Si(100)-(2×1), with one OH and one H on each dimer, and every OH on the same side of the row, reaction O-H* + Sn(NMe2)4 → O-Sn(NMe2)3* + HNMe2 (first ligand exchange), 1.18 nm² cell / RPBE//r²SCAN+rVV10 (remark: r2SCAN+rVV10 missed its lab check on barriers; a lower path may exist) / activation energy from the adsorbed state: 0.23 eV / transition state energy with respect to the isolated reactants: 0.47 eV / activation energy of the reverse reaction starting from the adsorbed products: 0.38 eV / E<sub>a</sub>,overall incl. desorption (largest energy increase from any state to a later one): 0.47 eV
α-cristobalite SiO<sub>2</sub>(101) surface with 4.9 single silanol groups/nm², reaction O-AlCl2* + H2O2 → O-AlCl(OOH)* + HCl (co-reactant's ligand exchange; following O-H* + AlCl3 → O-AlCl2* + HCl; the grafted Al is bonded to one O and one OH of the surface), simulation cell of area 1.63 nm² / rev-vdW-DF2//r²SCAN+rVV10 (remark: r2SCAN+rVV10 missed its lab check on barriers; a higher saddle may lie on the way) / activation energy from the adsorbed state: 1.19 eV / E<sub>TS</sub> relative to the separated reactants: 0.26 eV / E<sub>a</sub>,rev (from adsorbed products): 0.49 eV